Simulation summary

[LDA] BeCd5S3Te3 in Cm, No. 8, -3.6% biaxial strain in the (001) plane, other dimensions held: theoretical Eg = 0.66 eV
[HSE] L12 TiPt3 in Pm-3m, -1% uniaxial strain along [110]: theoretical Eg = 0.00 eV
[HSE] GaMgZn2 in Pmma, No. 51, +2% uniaxial strain along [001], other dimensions held: theoretical Eg = 0.00 eV
[vdW-DF-C09] Y2C electride in R-3m, +2.25% shear strain between [11-20] and [0001]: theoretical Eg = 0.00 eV; vs measured: unstrained Y2C (R-3m): band gap = 0 eV (metallic, no gap)
[HSE] Ba3CaRh2O8 in P-3m1: theoretical Eg = 1.57 eV
[GGA-PBEsol] PdSn3Sr in I4mm, No. 107: theoretical Eg = 0.00 eV
[HSE06+D3(BJ)] F4Nb in I4/mmm, No. 139, +3% biaxial strain in the (001) plane, other dimensions held: theoretical Eg = 0.00 eV
[AM05] Ga5In2P7 in R3m, No. 160: theoretical Eg = 0.96 eV
[r²SCAN] Cu8SiGe3S12 in P1: theoretical Eg = 0.89 eV
[GGA-PBEsol] CuGe2MnSr in I-4m2, No. 119, +2% uniaxial strain along [001]: theoretical Eg = 0.00 eV
[r²SCAN] Co2Ni3Pt2 in C2/m, No. 12, +2.4% uniaxial strain along [010]: theoretical Eg = 0.00 eV
[HSE] CuPSe2Y2 in I-4m2, No. 119: theoretical Eg = 1.56 eV
[HSE12] Co3FeMnNi2Pt in P2/m, No. 10, +3.6% biaxial strain in the (001) plane: theoretical Eg = 0.00 eV
[HSE] LaS4V in I41/a, No. 88: theoretical Eg = 1.60 eV
[HSE] Mg3N4PbSr in Cm, No. 8, -3% uniaxial strain along [001]: theoretical Eg = 1.30 eV
[HSE] Cd5PbS5Te in P3m1, No. 156: theoretical Eg = 0.93 eV
[r²SCAN] AlF6Rb3 in I4/mmm, No. 139, on the lattice of Cs3AlF6: theoretical Eg = 5.79 eV
[LDA (VWN)] AgMgSc2 in Cmcm, No. 63: theoretical Eg = 0.00 eV
[r2SCAN+rVV10] C2H12B2N2 in P21/c, No. 14: theoretical Eg = 6.55 eV
[HSE] NbO4Sn in Cmmm, No. 65: theoretical Eg = 0.00 eV
[LAK] AsCa3Hg2P3 in Cm, No. 8: theoretical Eg = 0.00 eV
[GLLB-SC] C4H8N2O4 in C2/m, No. 12, +1.2% shear strain between [100] and [010]: theoretical Eg = 5.14 eV
[HSE06+D3] C3H7NO2 in P-1, at 2 GPa: theoretical Eg = 7.57 eV
[rev-vdW-DF2] Hf3NbO8 in Cmmm, +2% uniaxial strain along [001] (remark: doubtful: a missing or small moment may come from starting with too little spin, or none): theoretical Eg = 0.00 eV
[GGA-PBEsol] Bi4Ti in Ibam, No. 72: theoretical Eg = 0.00 eV
[MVS] Ni2PdSn2 in P3m1, No. 156, +1.5% biaxial strain in the (0001) plane, other dimensions held: theoretical Eg = 0.00 eV
[revTPSS] GeO4Ti in I-4, No. 82, +0.75% biaxial strain in the (001) plane: theoretical Eg = 4.58 eV
[GGA-PBEsol] ZrHf4Co in P4/mmm: theoretical Eg = 0.00 eV
[GGA-PBEsol] AgNi2AlTe4 in I-42m: theoretical Eg = 0.00 eV
[HSE] Cd2Pb3Se5 in R-3m, No. 166: theoretical Eg = 0.89 eV
[HSE] MnP-type NiSi, +1.8% shear strain between [001] and [100]: theoretical Eg = 0.00 eV; vs measured: unstrained NiSi (Pnma): band gap = 0 eV (metallic, no gap)
[HSE] HfPt2S8Sn in C2/m, No. 12, C2/m order with 33% unlike pairs: theoretical Eg = 1.66 eV